Relaxed structures from a DFT study of an Al vacancy near the interface of Si3N4 on the polar faces of Al0.25Ga0.75N

They can include metastable forms and reference structures, such as a clean host or a free molecule. Learned potentials proposed many of the starting structures, and made any amorphous part.

A periodic cell (Al19Ga55H21N146Si50, charge -1, net moment 2 μB), relaxed in r2SCAN:
291
Lattice="11.4786 0 0 -0.4415 11.4701 0 -0.3003 -0.2072 23.7841" pbc="T T T"
N 10.478 1.26 0.166
Si 0.797 1.835 0.335
N 0.054 6.615 0.518
N 9.215 4.427 0.63
N 7.058 2.013 0.776
N 6.068 5.065 0.751
N 2.16 8.938 0.841
N 10.64 9.694 0.791
N 4.334 11.103 0.795
N 3.885 2.705 0.871
N 3.112 5.809 0.936
N 8.344 7.399 0.899
N 5.293 8.082 0.91
N 1.635 0.506 1.036
N 7.598 10.514 0.988
Ga 8.828 2.562 1.127
N 0.824 3.337 1.177
Al 9.415 11.072 1.236
Ga 11.052 4.758 1.281
Ga 1.799 7.061 1.339
Ga 10.186 7.855 1.31
Ga 6.606 0.312 1.395
Ga 5.742 3.218 1.374
Ga 7.864 5.593 1.391
Al 4.778 6.303 1.446
Al 0.877 10.228 1.424
Ga 3.427 0.922 1.5
Ga 2.582 4.085 1.466
Ga 7.061 8.702 1.485
Ga 3.946 9.349 1.502
N 8.866 2.541 3.19
N 9.323 10.99 3.179
N 6.594 0.23 3.35
N 5.724 3.344 3.343
N 11.014 4.89 3.261
N 7.869 5.574 3.33
N 10.154 7.886 3.273
N 0.933 10.104 3.32
N 3.563 0.968 3.416
N 2.676 4.106 3.433
N 4.873 6.367 3.365
N 1.784 7.139 3.355
N 7.01 8.659 3.409
N 3.951 9.345 3.426
N 0.466 1.776 3.586
Ga 10.138 1.277 3.917
Ga 7.072 2.045 3.888
Ga 0.878 3.605 3.911
Ga 9.27 4.32 3.897
Al 6.139 5.084 3.949
Al 3.099 5.868 3.925
Ga 8.381 7.37 3.936
Ga 10.606 9.685 3.909
Ga 7.538 10.47 3.926
Ga 1.78 0.441 3.959
Ga 3.968 2.789 3.993
Ga 0.008 6.63 3.956
Al 5.283 8.111 3.994
Al 2.193 8.869 3.99
Ga 4.426 11.159 4.035
N 6.153 5.066 5.842
N 1.759 0.467 5.929
N 10.14 1.251 5.889
N 7.042 1.98 5.877
N 3.95 2.769 5.937
N 0.831 3.589 5.918
N 9.299 4.323 5.869
N 3.05 5.878 5.854
N 0.013 6.586 5.924
N 8.381 7.382 5.884
N 5.248 8.154 5.879
N 2.213 8.871 5.895
N 10.587 9.677 5.867
N 7.483 10.479 5.892
N 4.43 11.146 5.986
Al 6.609 0.235 6.514
Ga 0.438 1.775 6.53
Ga 8.809 2.529 6.495
Ga 5.725 3.28 6.519
Ga 2.618 4.078 6.512
Al 11.027 4.828 6.503
Ga 7.923 5.578 6.472
Ga 4.826 6.345 6.507
Al 1.762 7.115 6.486
Ga 10.157 7.894 6.51
Ga 7.031 8.668 6.485
Al 3.945 9.383 6.516
Ga 9.263 10.939 6.532
Ga 3.517 0.984 6.571
Ga 0.878 10.156 6.556
N 6.58 0.23 8.424
N 8.794 2.518 8.443
N 11.023 4.809 8.407
N 7.863 5.569 8.416
N 1.758 7.11 8.38
N 6.983 8.642 8.436
N 3.96 9.341 8.408
N 3.466 1.015 8.532
N 0.455 1.717 8.517
N 5.672 3.298 8.484
N 2.651 4.022 8.481
N 4.866 6.33 8.471
N 10.139 7.926 8.461
N 0.881 10.2 8.528
N 9.25 10.927 8.488
Ga 9.234 4.327 9.019
Al 6.145 5.046 9.043
Ga -0.009 6.616 9.022
Ga 8.35 7.373 9.007
Al 5.26 8.103 9.025
Ga 10.126 1.251 9.097
Ga 7.018 2.011 9.086
Al 3.937 2.773 9.1
Ga 0.876 3.533 9.118
Ga 3.056 5.828 9.085
Ga 2.19 8.867 9.113
Ga 7.465 10.421 9.08
Ga 4.351 11.145 9.061
Al 1.752 0.468 9.16
Ga 10.592 9.702 9.19
N 9.217 4.317 10.945
N 6.155 5.008 10.94
N 0 6.647 10.948
N 8.366 7.387 10.92
N 5.234 8.092 10.914
N 10.091 1.3 11.046
N 3.928 2.775 11.002
N 2.986 5.848 11.037
N 7.451 10.415 11.045
N 4.287 11.053 11.002
N 1.71 0.46 11.086
N 7.061 1.986 11.061
N 0.84 3.503 11.122
N 2.203 8.809 11.08
N 10.579 9.758 11.213
Ga 10.988 4.87 11.528
Ga 6.485 0.173 11.597
Al 0.375 1.714 11.645
Al 8.808 2.583 11.573
Ga 5.693 3.237 11.637
Ga 7.886 5.624 11.582
Ga 4.806 6.275 11.556
Ga 10.118 7.905 11.613
Ga 7.004 8.599 11.568
Al 3.95 9.271 11.61
Ga 3.498 0.975 11.704
Al 1.686 7.074 11.678
Ga 2.62 4.063 11.783
Ga 9.149 11.032 11.757
Ga 0.967 10.122 11.867
H 0.248 1.519 13.221
H 3.721 1.125 13.283
N 6.09 0.009 13.426
N 8.947 2.939 13.381
N 10.8 5.189 13.457
N 8.083 5.76 13.5
N 5.008 6.101 13.456
N 1.392 7.143 13.549
N 9.995 7.806 13.505
N 6.981 8.27 13.453
N 4.061 8.685 13.556
N 5.57 3.144 13.735
N 2.938 4.274 13.664
N 9.015 -0.009 13.8
N 1.583 9.822 13.807
H -0.014 4.52 13.883
Si 9.155 4.554 13.942
H 6.539 3.399 13.963
Si 8.396 7.404 14.018
Si 5.487 7.61 14.049
H 4.261 9.617 13.959
Si -0.212 6.827 14.131
Si 4.54 4.654 14.221
H 0.428 2.638 14.315
Si 2.383 8.332 14.319
H 9.315 10.965 14.353
Si 5.598 1.341 14.463
Si 6.95 11.182 14.495
Si 8.835 1.716 14.562
N 0.538 3.376 15.023
N 7.258 1.385 15.146
Si 2.158 3.89 15.13
Si 0.888 10.58 15.102
N 1.513 0.782 15.364
N 10.659 10.62 15.507
N 9.2 4.302 15.61
N 3.354 2.726 15.708
N 8.448 7.835 15.727
N 4.644 0.462 15.778
N 10.091 1.817 15.759
N 5.672 7.649 15.758
N 6.576 10.178 15.799
N -0.401 6.763 15.881
N 4.677 4.833 15.954
N 2.791 8.021 16.003
Si -0.114 0.778 16.122
Si 3 1.167 16.144
Si 10.606 3.434 16.059
H 9.024 5.087 16.223
N 1.922 5.239 16.257
Si 7.018 8.584 16.302
N 1.26 9.986 16.738
Si 4.518 3.339 16.846
Si 9.786 7.548 16.768
Si 4.348 7.91 16.754
Si 5.248 10.862 16.803
H 6.435 2.091 16.979
Si 0.475 5.724 17.032
Si 3.409 5.377 17.073
Si -0.392 10.164 17.134
N 4.214 9.56 17.38
N 11.054 4.18 17.511
Si 2.484 9.145 17.466
N 5.684 2.389 17.602
H 6.808 5.998 17.669
N -0.159 0.281 17.833
N 2.531 1.333 17.784
N 10.275 8.888 17.789
N 9.388 6.39 17.96
N 4.02 6.686 17.963
N 7.04 8.767 18.006
N 6.768 0.127 18.067
N 3.451 3.976 18.061
H 1.949 0.607 18.175
H 8.708 2.106 18.397
N 0.582 6.716 18.466
Si 7.901 5.959 18.656
Si 2.694 2.675 18.825
Si 7.312 10.367 18.753
N 9.604 2.167 18.874
Si 10.005 3.841 18.958
Si 5.777 1.304 19.067
Si 10.338 0.673 19.234
N 2.065 8.84 19.204
N 8.328 4.418 19.251
Si 10.553 6.474 19.261
N 8.941 10.661 19.322
Si 10.062 9.279 19.489
Si 6.457 8.109 19.558
Si 4.238 6.249 19.696
N 4.925 -0.169 19.842
N 3.983 2.159 19.836
Si 1.569 7.255 19.828
N 1.467 2.995 20.012
N 5.353 4.877 20.027
N 10.962 4.909 19.965
N 7.457 6.852 20.075
N 4.852 7.896 20.127
N 2.542 5.855 20.172
N 9.862 7.75 20.17
N 6.599 9.717 20.179
N 6.401 2.465 20.31
N 2.093 0.325 20.409
Si 7.093 4.031 20.376
N -0.088 9.896 20.446
Si 1.661 10.064 20.453
Si 4.873 3.336 20.635
Si 1.161 4.612 20.555
Si 3.743 0.667 20.673
Si 4.723 9.673 20.678
N 10.928 0.976 20.923
H -0.452 10.729 20.929
Si 1.069 1.593 21.058
Si 8.648 7.334 21.316
N 0.655 7.364 21.424
H 0.126 8.235 21.397
N 3.068 9.845 21.57
Si 7.196 10.018 21.782
N 8.282 0.18 21.983
H 7.46 0.793 22.013
N 9.316 2.95 21.989
N 7.126 4.549 22.061
Si 9.626 1.339 22.168
N 4.343 3.624 22.249
N 0.641 4.745 22.179
N 9.481 6.003 22.189
N 8.15 8.685 22.189
N 4.097 0.926 22.333
N 5.473 10.05 22.285
H 5.044 6.178 22.45
Si -0.232 6.192 22.484
Si 8.78 4.376 22.618
N 1.569 2.003 22.66
Si 5.559 4.833 22.778
Si 4.03 10.8 22.822
Si 3.35 2.34 22.952
H 1.941 8.718 23.602
H 10.323 9.458 23.55
H 8.001 7.363 23.67
H 5.003 7.942 23.673
H 7.182 10.308 23.771

A periodic cell (Al19Ga55H21N146Si50, charge -3), relaxed in r2SCAN:
291
Lattice="11.4786 0 0 -0.4415 11.4701 0 -0.3003 -0.2072 23.7841" pbc="T T T"
N 10.475 1.265 0.19
Si 0.815 1.855 0.35
N 0.055 6.627 0.538
N 9.226 4.418 0.618
N 7.07 2.01 0.786
N 6.086 5.065 0.759
N 2.167 8.939 0.847
N 10.643 9.7 0.809
N 4.344 11.099 0.792
N 3.894 2.703 0.865
N 8.356 7.398 0.909
N 5.311 8.086 0.921
N 1.658 0.49 0.983
N 3.146 5.83 1.01
N 7.614 10.52 0.996
Ga 8.851 2.555 1.131
N 0.848 3.365 1.139
Ga 11.08 4.755 1.25
Ga 1.801 7.057 1.336
Ga 10.203 7.851 1.316
Al 9.432 11.083 1.272
Ga 6.612 0.309 1.397
Ga 5.745 3.214 1.373
Ga 2.578 4.097 1.435
Ga 7.889 5.583 1.389
Al 0.886 10.236 1.429
Ga 3.421 0.922 1.497
Al 4.807 6.308 1.47
Ga 7.078 8.707 1.487
Ga 3.951 9.347 1.503
N 8.866 2.525 3.202
N 9.315 10.974 3.205
N 5.727 3.336 3.347
N 11.017 4.873 3.252
N 7.878 5.563 3.334
N 10.158 7.877 3.287
N 0.936 10.098 3.325
N 6.594 0.22 3.355
N 3.557 0.957 3.417
N 2.672 4.088 3.426
N 4.893 6.363 3.386
N 1.783 7.136 3.366
N 7.014 8.654 3.414
N 3.955 9.337 3.43
N 0.446 1.726 3.611
Ga 0.863 3.513 3.847
Ga 10.181 1.274 3.935
Ga 7.08 2.038 3.883
Ga 9.286 4.301 3.888
Al 3.096 5.85 3.894
Ga 0.012 6.603 3.948
Ga 8.387 7.361 3.932
Ga 10.612 9.68 3.911
Ga 7.544 10.466 3.931
Ga 1.739 0.465 3.964
Ga 3.958 2.78 3.98
Al 6.149 5.072 3.95
Al 5.289 8.107 3.997
Al 2.19 8.865 3.989
Ga 4.418 11.157 4.032
N 6.156 5.056 5.847
N 3.054 5.87 5.844
N 10.104 1.233 5.932
N 7.034 1.972 5.882
N 3.949 2.759 5.936
N 0.834 3.595 5.922
N 9.298 4.313 5.874
N 0.012 6.578 5.927
N 8.38 7.374 5.888
N 5.249 8.148 5.885
N 2.216 8.859 5.899
N 10.587 9.669 5.877
N 7.477 10.466 5.902
N 1.781 0.437 5.959
N 4.434 11.136 5.989
Ga 0.436 1.765 6.445
Al 6.608 0.227 6.51
Ga 8.802 2.518 6.498
Ga 5.718 3.269 6.511
Ga 2.608 4.069 6.49
Al 11.033 4.815 6.492
Ga 7.927 5.568 6.465
Ga 4.822 6.334 6.493
Al 1.764 7.102 6.471
Ga 10.16 7.886 6.501
Ga 7.03 8.66 6.482
Al 3.943 9.377 6.51
Ga 9.258 10.93 6.538
Ga 3.517 0.974 6.57
Ga 0.883 10.146 6.557
N 6.578 0.224 8.426
N 11.018 4.806 8.407
N 7.86 5.566 8.416
N 1.759 7.102 8.373
N 6.98 8.636 8.438
N 3.958 9.336 8.409
N 3.471 1.011 8.54
N 0.454 1.709 8.498
N 8.784 2.518 8.455
N 5.67 3.294 8.484
N 2.654 4.017 8.477
N 4.864 6.325 8.467
N 10.138 7.919 8.459
N 0.879 10.187 8.536
N 9.246 10.914 8.501
Ga 9.232 4.325 9.011
Al 6.142 5.042 9.034
Ga -0.01 6.609 9.01
Ga 8.349 7.368 8.997
Al 5.257 8.096 9.016
Al 1.746 0.466 9.138
Ga 10.131 1.249 9.074
Ga 7.013 2.008 9.082
Al 3.934 2.77 9.093
Ga 0.874 3.519 9.089
Ga 3.054 5.819 9.074
Ga 2.188 8.859 9.105
Ga 7.462 10.416 9.077
Ga 4.349 11.141 9.057
Ga 10.59 9.694 9.186
N 9.214 4.319 10.94
N 6.151 5.007 10.935
N 0 6.647 10.94
N 8.365 7.387 10.913
N 5.231 8.089 10.908
N 10.087 1.299 11.035
N 3.926 2.774 10.999
N 2.984 5.847 11.031
N 7.444 10.415 11.045
N 4.285 11.049 11
N 1.707 0.456 11.074
N 7.055 1.984 11.061
N 0.839 3.5 11.111
N 2.201 8.806 11.077
N 10.576 9.756 11.213
Ga 10.989 4.867 11.513
Ga 6.479 0.173 11.596
Al 0.372 1.712 11.626
Al 8.806 2.582 11.559
Ga 5.689 3.236 11.634
Ga 7.883 5.625 11.572
Ga 4.802 6.272 11.551
Ga 10.117 7.902 11.605
Ga 7.002 8.597 11.557
Al 3.947 9.268 11.601
Ga 3.491 0.973 11.694
Al 1.684 7.072 11.671
Ga 9.147 11.033 11.745
Ga 2.616 4.061 11.775
Ga 0.964 10.123 11.86
H 0.248 1.513 13.203
H 3.701 1.121 13.273
N 6.079 0.015 13.425
N 8.94 2.943 13.365
N 10.797 5.193 13.441
N 6.98 8.272 13.441
N 8.079 5.766 13.489
N 5.008 6.104 13.452
N 1.389 7.147 13.54
N 9.993 7.808 13.496
N 4.059 8.689 13.545
N 5.565 3.148 13.732
N 2.938 4.281 13.656
N 9.008 -0.006 13.791
N 1.578 9.826 13.804
H -0.02 4.523 13.871
Si 9.152 4.559 13.924
H 4.259 9.62 13.949
H 6.534 3.401 13.961
Si 8.394 7.41 14.011
Si 5.486 7.616 14.041
Si -0.215 6.828 14.125
Si 4.536 4.659 14.222
H 0.438 2.642 14.288
Si 2.38 8.336 14.314
H 9.309 10.972 14.346
Si 5.593 1.347 14.467
Si 8.83 1.722 14.549
Si 6.944 11.19 14.49
N 0.537 3.384 14.993
N 7.255 1.394 15.135
Si 2.154 3.901 15.123
Si 0.89 10.585 15.104
N 1.513 0.788 15.359
N 10.66 10.627 15.505
N 9.194 4.302 15.588
N 10.096 1.819 15.723
N 3.344 2.733 15.7
N 5.674 7.663 15.745
N 8.449 7.846 15.715
N 4.637 0.469 15.775
N 6.573 10.187 15.79
N -0.404 6.761 15.869
Si 10.602 3.434 16.029
N 4.668 4.834 15.952
N 2.789 8.032 15.99
Si -0.115 0.787 16.112
Si 2.992 1.178 16.152
H 9.023 5.083 16.209
N 1.919 5.248 16.245
Si 7.021 8.594 16.297
Si 4.349 7.92 16.742
N 1.262 9.996 16.738
Si 9.788 7.554 16.762
Si 5.244 10.869 16.802
Si 4.495 3.345 16.852
H 6.437 2.122 16.997
Si 0.47 5.719 17.035
Si 3.401 5.392 17.079
Si -0.391 10.182 17.139
N 4.212 9.568 17.367
N 11.053 4.161 17.477
Si 2.479 9.145 17.474
N 5.658 2.391 17.599
H 6.809 6.031 17.646
N -0.161 0.311 17.824
N 2.521 1.361 17.787
N 10.271 8.902 17.775
N 9.387 6.394 17.942
N 4.043 6.701 17.941
N 7.047 8.781 17.996
N 6.762 0.132 18.058
N 3.427 3.986 18.057
H 1.98 0.616 18.201
N 0.582 6.717 18.453
Si 7.899 5.967 18.636
Si 7.316 10.381 18.744
Si 2.65 2.707 18.847
N 9.581 2.176 18.874
Si 9.986 3.853 18.911
Si 5.776 1.311 19.062
Si 10.344 0.684 19.236
H 8.624 2.155 19.216
N 8.293 4.416 19.216
N 2.065 8.838 19.191
Si 10.557 6.465 19.259
N 8.943 10.674 19.308
Si 10.056 9.278 19.482
Si 6.472 8.12 19.554
Si 4.226 6.277 19.699
N 4.923 -0.145 19.832
Si 1.582 7.229 19.837
N 3.936 2.188 19.861
N 10.887 4.911 19.928
N 1.389 2.978 20.008
N 5.353 4.887 20.013
N 7.457 6.851 20.061
N 9.846 7.753 20.149
N 4.867 7.921 20.108
N 2.592 5.897 20.159
N 6.609 9.732 20.171
N 6.391 2.483 20.287
N 2.091 0.312 20.396
Si 7.052 4.082 20.353
N -0.09 9.898 20.417
Si 1.66 10.05 20.441
Si 4.859 3.35 20.637
Si 3.733 0.677 20.673
Si 0.992 4.541 20.683
Si 4.725 9.682 20.668
N 10.924 0.938 20.948
H -0.455 10.728 20.91
Si 1.062 1.572 21.066
Si 8.661 7.315 21.32
N 0.64 7.357 21.393
H 0.076 8.2 21.352
N 3.075 9.847 21.556
Si 7.195 10.007 21.784
N 8.284 0.163 21.999
N 9.278 2.918 21.982
N 7.128 4.564 22.047
H 7.464 0.774 22.066
Si 9.629 1.325 22.193
N 9.492 5.997 22.192
N 8.14 8.669 22.183
N 4.105 0.926 22.328
N 4.365 3.623 22.259
N 0.744 4.765 22.284
N 5.472 10.051 22.275
Si -0.167 6.125 22.495
H 5.048 6.177 22.459
N 1.584 1.981 22.649
Si 8.793 4.371 22.599
Si 5.57 4.833 22.787
Si 4.032 10.801 22.819
Si 3.348 2.343 22.947
H 1.94 8.719 23.608
H 10.326 9.468 23.569
H 8.019 7.351 23.678
H 5.016 7.933 23.683
H 7.237 10.332 23.775

A periodic cell (Al19Ga55H21N146Si50, charge +1, net moment 2 μB), relaxed in r2SCAN:
291
Lattice="11.4786 0 0 -0.4415 11.4701 0 -0.3003 -0.2072 23.7841" pbc="T T T"
H 7.575 10.219 0.042
N 0.045 6.678 0.526
N 9.159 4.433 0.674
N 10.014 1.091 0.81
N 6.969 1.983 0.787
N 3.764 2.663 0.833
N 0.74 3.649 0.803
N 6.078 5.015 0.78
N 2.147 8.898 0.83
N 4.31 11.066 0.761
N 3.108 5.785 0.947
N 8.319 7.394 0.926
N 5.251 8.028 0.911
N 10.614 9.734 0.899
N 7.521 10.403 1.038
Ga 6.564 0.259 1.414
Ga 8.606 2.655 1.386
Ga 5.634 3.18 1.407
Ga 10.958 4.858 1.412
Ga 1.794 7.012 1.375
Ga 10.17 7.832 1.355
Ga 3.38 0.862 1.484
Ga 2.493 4.079 1.454
Ga 7.82 5.597 1.459
Al 4.753 6.253 1.469
Ga 3.926 9.315 1.5
Al 0.884 10.082 1.52
Ga 6.972 8.613 1.57
Al 9.241 10.787 1.625
N 8.767 2.512 3.314
N 10.951 4.832 3.325
N 10.111 7.835 3.309
N 6.527 0.183 3.364
N 3.469 0.927 3.39
N 0.372 1.684 3.4
N 5.645 3.299 3.358
N 2.561 4.046 3.402
N 7.818 5.54 3.374
N 4.818 6.312 3.381
N 1.732 7.107 3.37
N 3.901 9.304 3.419
N 0.876 10.079 3.359
N 9.21 10.879 3.428
N 6.939 8.594 3.468
Ga 0.789 3.45 3.94
Al 3.031 5.806 3.933
Ga 1.659 0.463 4.01
Ga 10.134 1.245 3.993
Ga 6.973 1.992 3.974
Ga 3.874 2.756 3.997
Ga 9.206 4.291 3.994
Al 6.079 5.04 3.986
Ga -0.028 6.577 4.011
Ga 8.333 7.33 4.002
Al 5.211 8.051 4.035
Al 2.156 8.832 4.027
Ga 10.567 9.607 4.033
Ga 7.413 10.403 4.056
Ga 4.343 11.121 4.05
N 10.078 1.215 5.949
N 6.974 1.939 5.926
N 3.888 2.731 5.932
N 0.772 3.534 5.931
N 9.247 4.291 5.928
N 6.103 5.026 5.865
N 2.996 5.828 5.854
N 8.337 7.349 5.928
N 5.189 8.113 5.906
N 2.169 8.834 5.914
N 10.552 9.629 5.947
N 1.707 0.43 5.961
N -0.03 6.544 5.955
N 7.405 10.435 5.978
N 4.369 11.115 5.991
Ga 8.752 2.487 6.545
Ga 2.555 4.034 6.532
Al 10.988 4.783 6.54
Ga 7.867 5.544 6.518
Ga 4.767 6.301 6.532
Al 1.723 7.075 6.51
Ga 6.97 8.618 6.54
Al 3.896 9.35 6.545
Al 6.537 0.2 6.572
Ga 3.458 0.951 6.6
Ga 0.382 1.731 6.575
Ga 5.657 3.247 6.551
Ga 10.116 7.846 6.57
Ga 0.848 10.125 6.609
Ga 9.208 10.905 6.578
N 10.993 4.779 8.432
N 7.824 5.545 8.445
N 1.729 7.082 8.392
N 3.925 9.319 8.427
N 6.532 0.205 8.462
N 0.42 1.688 8.549
N 8.751 2.494 8.479
N 5.628 3.275 8.502
N 2.613 3.993 8.492
N 4.828 6.304 8.484
N 10.108 7.894 8.499
N 6.946 8.61 8.471
N 9.213 10.899 8.52
N 3.429 0.992 8.551
N 0.854 10.175 8.563
Ga 9.201 4.305 9.041
Ga -0.034 6.587 9.044
Ga 8.316 7.346 9.036
Al 5.222 8.077 9.045
Ga 10.09 1.226 9.124
Ga 6.976 1.99 9.111
Al 3.899 2.749 9.122
Ga 0.843 3.505 9.146
Al 6.107 5.022 9.062
Ga 3.022 5.799 9.099
Ga 2.162 8.838 9.133
Ga 7.428 10.396 9.102
Ga 4.307 11.122 9.092
Al 1.721 0.447 9.194
Ga 10.561 9.68 9.214
N 6.132 4.994 10.95
N 8.348 7.374 10.938
N 5.215 8.08 10.925
N 3.906 2.758 11.017
N 9.197 4.311 10.959
N 2.971 5.832 11.042
N -0.01 6.634 10.962
N 4.262 11.04 11.025
N 1.694 0.452 11.12
N 10.071 1.29 11.065
N 7.038 1.973 11.074
N 0.822 3.49 11.144
N 2.189 8.79 11.088
N 7.434 10.404 11.055
N 10.564 9.748 11.223
Ga 10.969 4.859 11.533
Ga 6.469 0.159 11.594
Al 8.786 2.576 11.576
Ga 5.674 3.226 11.639
Ga 7.862 5.614 11.59
Ga 4.788 6.267 11.557
Ga 10.105 7.894 11.608
Ga 6.987 8.592 11.569
Al 3.934 9.258 11.62
Ga 3.484 0.965 11.729
Al 0.351 1.704 11.666
Al 1.677 7.058 11.682
Ga 2.607 4.052 11.789
Ga 9.134 11.02 11.763
Ga 0.954 10.105 11.863
H 0.21 1.528 13.245
H 3.774 1.143 13.308
N 6.096 -0.001 13.422
N 8.932 2.952 13.377
N 5.021 6.111 13.448
N 10.795 5.197 13.458
N 8.076 5.773 13.504
N 10.003 7.814 13.499
N 6.99 8.288 13.455
N 1.405 7.139 13.555
N 4.076 8.683 13.559
N 5.587 3.148 13.726
N 2.963 4.285 13.658
N 9.022 -0.003 13.791
N 1.624 9.821 13.783
H 6.561 3.397 13.94
H -0.011 4.534 13.871
Si 9.145 4.565 13.934
Si 8.404 7.416 14.001
Si 5.503 7.616 14.039
H 4.273 9.62 13.95
Si -0.206 6.837 14.113
Si 4.569 4.662 14.204
H 0.461 2.676 14.275
Si 2.404 8.33 14.307
H 9.33 10.973 14.332
Si 5.605 1.345 14.428
Si 8.836 1.723 14.544
Si 6.962 11.185 14.477
N 0.572 3.39 15.011
N 7.263 1.387 15.135
Si 2.19 3.911 15.121
Si 0.949 10.609 15.059
N 1.574 0.814 15.315
N 10.713 10.65 15.439
N 9.199 4.315 15.604
N 10.11 1.839 15.723
N 3.396 2.76 15.708
N 8.472 7.862 15.706
N 4.67 0.477 15.764
N 5.698 7.658 15.752
N 6.598 10.184 15.787
N 4.731 4.861 15.934
N -0.376 6.792 15.866
Si -0.063 0.82 16.02
Si 10.623 3.46 16.012
N 2.819 8.045 16.004
Si 3.047 1.195 16.121
H 9.05 5.119 16.2
N 1.964 5.259 16.257
Si 7.042 8.593 16.279
Si 9.813 7.59 16.732
Si 4.385 7.942 16.744
N 1.306 10.04 16.711
Si 4.572 3.371 16.825
Si 5.273 10.877 16.762
H 6.44 2.07 16.904
Si 3.466 5.416 17.043
Si 0.508 5.76 16.998
Si -0.353 10.207 17.066
Si 2.517 9.178 17.427
N 4.251 9.59 17.378
N 11.071 4.225 17.453
N 5.732 2.394 17.571
N -0.117 0.339 17.738
H 6.791 6.09 17.72
N 10.321 8.938 17.75
N 2.604 1.377 17.766
N 9.393 6.458 17.941
N 6.855 0.142 18.012
N 3.54 4.032 18.05
N 4.072 6.72 17.952
N 7.088 8.775 17.994
H 2.05 0.64 18.173
H 8.716 2.195 18.322
N 0.602 6.757 18.44
Si 7.923 6.035 18.658
Si 7.377 10.377 18.691
Si 2.704 2.763 18.758
N 9.577 2.231 18.865
Si 10.03 3.926 18.862
Si 5.932 1.305 18.994
Si 10.357 0.72 19.065
N 8.333 4.466 19.201
Si 10.562 6.533 19.221
N 2.106 8.869 19.169
N 8.991 10.707 19.27
Si 10.123 9.331 19.445
Si 6.501 8.152 19.554
Si 4.267 6.306 19.671
N 4.993 -0.04 19.799
N 1.335 3.083 19.781
Si 1.603 7.292 19.78
N 10.905 4.988 19.915
N 3.813 2.319 19.973
N 5.41 4.93 20.045
N 2.564 5.892 20.12
N 7.501 6.907 20.12
N 4.896 7.956 20.118
N 6.649 9.784 20.142
N 6.396 2.505 20.239
N 9.903 7.816 20.152
N 2.153 0.339 20.33
Si 7.08 4.092 20.289
Si 1.118 4.688 20.437
N -0.028 9.928 20.421
Si 1.719 10.085 20.401
Si 3.782 0.756 20.631
Si 4.882 3.387 20.624
Si 4.785 9.762 20.628
N 11.007 1.032 20.722
Si 1.155 1.651 20.811
H -0.388 10.756 20.899
Si 8.705 7.441 21.319
N 0.699 7.391 21.405
H 0.148 8.248 21.365
N 3.142 9.895 21.511
Si 7.25 10.152 21.723
N 8.343 0.415 21.815
Si 9.77 1.437 21.834
N 7.31 4.363 22.038
H 7.539 0.984 22.106
N 0.758 4.831 22.141
N 9.533 6.076 22.219
N 8.241 8.847 22.171
N 5.547 10.194 22.24
N 4.054 0.944 22.321
N 10.04 3.08 22.304
N 4.477 3.645 22.285
N 1.621 2.253 22.375
H 5.411 6.155 22.425
Si -0.157 6.255 22.493
Si 8.914 4.458 22.677
Si 5.725 4.764 22.807
Si 4.054 10.836 22.786
Si 3.383 2.4 22.889
Si 0.382 3.366 22.928
N 10.215 0.72 23.53
H 1.901 8.664 23.591
H 7.962 7.323 23.698
H 4.984 7.867 23.674
H 10.187 9.543 23.664
